According to r2SCAN meta-GGA, a Ga atom (with a share of the trapped electrons; neighbours O at 1.87, 1.89 and 2.07 Å; nearest metal Ga at 2.54 Å; 4.54 Å from the defect) at interstitial H (charge -1; as a hydroxyl; nearest metals Ga at 2.4 Å, Ga at 2.6 Å, Zn at 2.7 Å, Ga at 2.8 Å and Ga at 2.8 Å) in amorphous Ga-Zn-O with Ga:Zn = 1:1 (remark: not checked against measurements; a learned potential made the glass; metals trap two of the electrons; without the cell's charged background, about 0.2 eV higher per unit of positive charge; with the core hole its sign may differ) has an initial-state Ga 1s core-level binding energy shift relative to the Ga average in the defect-free film of 0.07 eV and an initial-state Ga 1s core-level binding energy shift relative to the same atom in the defect-free structure of -0.27 eV.

According to r2SCAN meta-GGA, a near-interface Ge dangling-bond defect backed by one Ge and two Si at SiO$_2$ on relaxed Si$_{0.5}$Ge$_{0.5}$(001) (1.4 Å into the Si0.5Ge0.5 from interface 1, total charge 0, reaction: Ge-Cl + H2O → Ge-OH + HCl) (remark: one path at one site in one model; an end point may not be fully relaxed; not checked against measurements) has an initial-state energy E$_{IS}$ referenced to the isolated neutral passivated dangling bond and H$_2$O(g) of 0.04 eV and a final-state energy relative to the isolated neutral passivated site and gas-phase H$_2$O of 0.81 eV.

According to r2SCAN on HSE06 geometries, vanadium incorporated on the zirconium sublattice in monoclinic zirconium oxide (charge 0, spin 1/2, about C1 symmetry, nucleus: O with 1 V at 1.90 Å and 2 Zr at 2.09 to 2.10 Å, 1.9 Å from the atom with the most spin) (remark: in a test radical the isotropic part was over 25% off the all-electron value) has an isotropic ¹⁷O hyperfine constant A$_{iso}$ of 1.73 MHz and an anisotropic part b of the ¹⁷O hyperfine interaction (A∥ = a$_{iso}$ + 2b) of -4.21 MHz.

According to binary-encounter-Bethe (BEB) theory on G0W0 levels//ωB97X-D3(BJ), gaseous WCl2Br (name: bromodichlorotungsten) (remark: not checked against measurements) has a total ionisation cross section σ$_{ion}$ for 70 eV electrons of 16.4 Å², a total ionisation cross section σ$_{ion}$ for 100 eV electrons of 15.6 Å², a total ionisation cross section σ$_{ion}$ for 200 eV electrons of 11.9 Å², a total ionisation cross section σ$_{ion}$ for 500 eV electrons of 6.81 Å² and a total ionisation cross section σ$_{ion}$ for 1000 eV electrons of 4.08 Å².

According to PBEsol ΔSCF on r2SCAN+rVV10 geometries, a surface Ta atom (bonded to 10 Ta, and to O of the adsorbate; 0.1 Å above the adsorbate-free surface's top heavy atom; Ta-Ta 2.76 to 3.51 Å, Ta-adsorbate O 2.44 Å) beside intact adsorbed hexafluoroacetylacetone (enol) on Ta(110) (clean surface) (areal coverage of 0.81 per square nanometer) (remark: its lab check passed, but had no case like this) has a Ta 4f7/2 BE (vs. E$_F$, one-point calibration to experiment) of 22.05 eV and a Ta 4f7/2 core-level shift with respect to the substrate line of 0.48 eV.

According to harmonic transition-state theory on RPBE//rev-vdW-DF2, ligand elimination from Al(CH$_3$CH(CH$_2$)CH$_3$)3* to Al(CH$_3$CH(CH$_2$)CH$_3$)2* + CH$_3$CH(CH$_2$)CH$_3$* on the PF$_3$-covered (1.8 per nm²) Al/Ni-terminated (110) face of NiAl (1.64 nm² surface supercell) (remark: an adsorbed state may be short-lived; the saddle has no imaginary mode on a rigid slab; may be too fast, as any rise to the separated fragments isn't counted; the reactant is unbound in this method, so this means little) has a log10 of the forward rate coefficient in s⁻¹ at 200 °C of 7.2, a log10 of the forward rate coefficient in s⁻¹ at 300 °C of 8.1 and a log10 of the forward rate coefficient in s⁻¹ at 400 °C of 8.7.

According to r2SCAN meta-GGA, interstitial Rh in amorphous In$_2$O$_3$ (in charge state +3, mean value across supercells) (remark: not checked against measurements; a learned potential made the glass; charge or spin leaves the guest in some cells; a lower path may be missing) has a diffusion barrier for 10 Å of travel starting at the global-minimum site of 3.65 eV.

According to r2SCAN ΔSCF on r2SCAN+rVV10 geometries, an F atom (bonded to Si; F-Si 1.58 Å) of intact adsorbed SiF4 on clean m-HfO$_2$(-111) (areal coverage of 0.76 per square nanometer) (remark: its lab check passed, but had no case like this; at best metastable, as a reacted form is lower) has a BE(F 1s) relative to E$_{vac}$ of the surface prior to adsorption (single-line experimental calibration) of 691.60 eV.

According to LAK on r2SCAN geometries, an O atom (bonded to 5 Zn at 1.99 to 2.34 Å) in amorphous Ga-Zn oxide (Ga:Zn = 1:5) (defect-free, quenched sample 5) (remark: such values missed their lab check; a learned potential made the glass) has a C_Q (e²qQ/h) of ¹⁷O of -1.17 MHz.

At the r2SCAN meta-GGA level, a (0 0 1)-oriented surface of Bi$_2$O$_2$Se (bismuth oxyselenide) [I4/mmm, tetragonal] (anti-ThCr2Si2-type structure, 18.4 Å slab, relaxed in the 1×1 cell, a cut that shares one atomic plane's atoms between the two sides, with O outermost on both sides, for the Bi atom 0.51 Å below the outermost atom) (remark: the clean faces are a reconstruction, which may need heat to form; may depend on the slab's thickness) shows a z − z$_{bulk}$ (z along the outward surface normal) of 0.28 Å, an in-plane displacement from the bulk position of 1.96 Å, a q$_{Bader}$ of 1.54 e and a shortest Bi-O interatomic distance of 2.191 Å.

According to HISS, C on O's site next to interstitial Cu in alpha-quartz SiO2 [P3221] (net spin 2 μB at charge +1 and 1 μB at charge 0) (remark: the spin is unsure; one vibration describes it poorly; such barriers missed their lab check, and real ones can be far lower) has a Marcus-theory energy barrier to hole capture, initial charge 0 of 1.27 eV.

At the HSE06-D3(BJ)//r2SCAN+rVV10 level, the reaction YCl3(NH3)2* + 3 H* (on O) → Y vacancy holding 3 H + YCl3(NH3)2(g) at a top Y atom (originally bonded to 5 O) on clean Y$_2$O$_3$(111), bixbyite (D5_3) structure (surface unit cell of 1.94 nm²) (remark: not checked against measurements; a state may be metastable) shows an energy cost of releasing the etch product from the surface into the gas phase of 5.91 eV.

According to r2SCAN meta-GGA, a self-supporting film (orientation (10-11), thickness 2.9 nm) of Ti (titanium) [P6$_3$/mmc, hexagonal] (26 atomic planes, both surfaces ending in Ti 0.37 Å above the adjacent plane as cut) (remark: this method missed its lab check on elements' work functions; magnetic here, unlike the bulk, perhaps spuriously) has a work function Φ of 4.00 eV.

According to r2SCAN+rVV10, a C atom (bonded to 3 H and Si, and to Al of the surface; one of 2 alike) of intact adsorbed SiMe3Cl on AlN(0001) slab with three F adatoms per four first-layer Al atoms (areal coverage of 1.00 per square nanometer) (remark: the slab has an unscreened polarization field; at best metastable, as a reacted form is lower; a bond of the surface opens) has a minimum C–H bond length of 1.10 Å, a length of the longest carbon–hydrogen bond of 1.11 Å, a bond distance R(C–Si) of 1.87 Å, a C–Al(surf) bond length of 2.35 Å and a height h above the top non-H atom of the adsorbate-free slab of 0.5 Å.

According to G0W0@ωB97X-D3(BJ)//ωB97X-D3(BJ), gaseous SiBrI3 (name: bromotriiodosilane) has an electron binding energy of occupied level 1, numbered downward from the highest with degenerate levels taken together of 9.7 eV, an electron binding energy of occupied level 2, numbered downward from the highest with degenerate levels taken together of 9.9 eV, an electron binding energy of occupied level 3, numbered downward from the highest with degenerate levels taken together of 10.6 eV, an electron binding energy of occupied level 4, numbered downward from the highest with degenerate levels taken together of 11.3 eV, an electron binding energy of occupied level 5, numbered downward from the highest with degenerate levels taken together of 13.0 eV and an electron binding energy of occupied level 6, numbered downward from the highest with degenerate levels taken together of 13.3 eV.

At the optB88-vdW on rev-vdW-DF2 geometries level, an ordered monolayer of the carboxylic acid C8H8O2 (R-COOH → RCOO* + ½ H2, R = benzyl) on unmodified aluminum (111) (surface density 3.63 molecules per nm², 1 in each cell) (remark: this kind of calculation missed its lab check; such changes were mostly too negative; noisy by about 0.05 eV; a thicker slab binds a little more weakly) shows a Φ$_{coated}$ − Φ$_{uncoated}$ of -1.26 eV.